Computed values

## Sr4Sb2N, (100) film, about 10 Å thick (on the ordered crystal's own axes), with Bi for the outermost Sb
BEEF-vdW results
WF: 3.79 eV

## CdHg4MgS6 [Cm, #8]
PBEsol results
ΔE_f: -0.45 eV per atom

## Hf2PtSi3 [Fmmm]
PET-OMat-S (machine-learned potential) results
ΔE_f: -0.66 eV per atom

## GeNb, (001) film, about 10 Å thick, with Mn for the outermost Nb
HSE12s results
density of states within about 0.2 eV of the Fermi energy: 0.381 states/eV per atom
DOS spin polarization near E_F: 11.90 %
maximum local spin moment: 4.330 Bohr magnetons

## Li2O3Ta [Fddd, #70]
r2SCAN results
calculated largest energy gap near the Fermi level: 2.656 eV
calculated energy gap between occupied and unoccupied states: 0.754 eV

## ordered Cd0.25Zn0.75Se [Pmm2, #25], In-for-Zn substitution (site 2 of 2), 1 in 12
r2SCAN+D3(BJ) results
substitution energy E_sub: 1.50 eV

## Ir3Al4 [R-3m]
LDA results
density of states within about 0.2 eV of the Fermi energy: 0.425 states/eV per atom

## MgZn2S2Te [Imm2], Cu substituting for Mg, 1 in 5
LDA results
remark: doubtful: it includes the strain energy of another functional's geometry
substitution energy E_sub: 1.91 eV

## Ta8Co [I4/mmm]
PET-OMat-S (machine-learned potential) results
bulk modulus B: 192 GPa

## ordered Mg0.4Cd0.6Te (100) [C2, #5], 20.4 Å film
HSE06 results
VBM depth below vacuum: 5.76 eV

## AlGaSe3TeZn [P1, #1], neutral Zn-on-Ga antisite defect, 35-atom cell, from the pure elements
LDA results
remark: doubtful: it includes the strain energy of another functional's geometry
E_form: 0.84 eV

## S4Se2Sn3 [R3, #146]
MS-PBEl results
m_e*: 0.44 m_0

## Au4BiPd3 [I4/mmm, #139], neutral Bi vacancy, 32-atom cell
HSE06 results
density of states within about 0.4 eV of the Fermi energy: 0.337 states/eV per atom

## Co3Si2 (10-10) [P-3m1, #164], 9.7 Å film
LDA results
calculated VBM–CBM gap: 0.00 eV

## Ni2Sc2Zn [Immm, #71]
PBEsol results
density of states within about 0.2 eV of the Fermi energy: 0.638 states/eV per atom
Hill-averaged shear modulus G_H: 45.09 GPa
polycrystalline Young's modulus (Hill): 120.0 GPa
Poisson's ratio (Hill): 0.330
longitudinal sound speed in the polycrystalline material: 5.487 km s⁻¹
transverse wave speed c_T in a polycrystalline solid: 2.762 km s⁻¹

## GeO8Zr3 [I-42m, #121], La-for-Zr substitution (4-fold site), 1 in 6
HSE06 results
calculated largest energy gap near the Fermi level: 5.062 eV
calculated energy gap between occupied and unoccupied states: 0.000 eV
net spin magnetic moment per cell: 1 Bohr magnetons
maximum local spin moment: 0.151 Bohr magnetons

## CaIrP [P213, #198]
vdW-DF3-opt2 results
calculated VBM–CBM gap: 0.00 eV

## NiSnF6 [R-3]
WC results
calculated largest energy gap near the Fermi level: 1.273 eV
calculated energy gap between occupied and unoccupied states: 1.273 eV

## Al2K2SSeTe2 [C2, #5]
MGGAC results
m_e*: 0.41 m_0

## AuGe2LaPd, (100) film, about 9 Å thick (on the ordered crystal's own axes), with Cd for the outermost Au
BLYP results
WF: 3.51 eV

## Sc2MnS4 [I41/amd], Y substituting for Sc, 1 in 8
r2SCAN results
remark: not the ground state
net spin magnetic moment per cell: 20 Bohr magnetons
maximum local spin moment: 4.376 Bohr magnetons

## MoNbSi [Pnma, #62], neutral Si vacancy, 24-atom cell, from the pure elements
PBEsol results
E_form: 3.31 eV

## O4PdSr2 (010) [Pbam, #55], 9.8 Å film
r2SCAN+D3(BJ)-ATM results
electron affinity: 3.01 eV

## C4FeSc3 (010) [Immm, #71], 8.6 Å film
r2SCAN results
density of states within about 0.2 eV of the Fermi energy: 0.425 states/eV per atom
DOS spin polarization near E_F: -19.42 %
maximum local spin moment: 2.518 Bohr magnetons

## Ag3Au2Pd2 (110) [C2/m, #12], 3.7 Å film
HSE06 results
remark: doubtful: it includes the strain energy of another functional's geometry
γ_surf: 1.23 J/m2

## Ge4Si3Sn7 [Cm, #8], Al-for-Ge substitution (next to 3 Ge and 1 Sn), 1 in 12
SevenNet-l3i5 (machine-learned potential) results
substitution energy E_sub: 0.08 eV

## La2Rh4Sb3Zr [P-4m2, #115], neutral Sb self-interstitial, 30-atom cell
PBEsol results
density of states within about 0.4 eV of the Fermi energy: 0.668 states/eV per atom

## FeGa4Mn4Ni4Ru3 [P-43m, #215]
LDA results
magnetocrystalline anisotropy energy E_MCA (positive favors an easy axis): 0.000 meV atom⁻¹
E_MCA/V (easy axis positive): 0.000 MJ/m³
m_L (most magnetic element): 0.033 Bohr magnetons
enthalpy of mixing ΔH_mix from the F-43m end members MnRuNiGa and MnFeNiGa: -1.137 meV atom⁻¹
Poisson's ratio (Hill): 0.340
longitudinal sound speed in the polycrystalline material: 5.918 km s⁻¹

## CrIr [P4/mmm, #123]
vdW-DF results
density of states within about 0.2 eV of the Fermi energy: 0.915 states/eV per atom
mean Fermi speed: 4.360 10⁵ m/s

## InGa7PSb7 [Cm], neutral Ga vacancy (site 7 of 7), 32-atom cell
HSE06 results
calculated largest energy gap near the Fermi level: 0.513 eV
calculated energy gap between occupied and unoccupied states: 0.000 eV

## CuF4Pb (010) [C2/m, #12], 5.7 Å film
HSE06 results
remark: doubtful: the cells may differ in a second way, such as a distortion that only some of them made, so their differences needn't come from the stated change
VBM depth below vacuum: 8.48 eV

## Cd6SSe5 (100) [Cmmm, #65], 8.4 Å film
PET-MAD-S 1.6 (machine-learned potential) results
γ_surf: 0.32 J/m2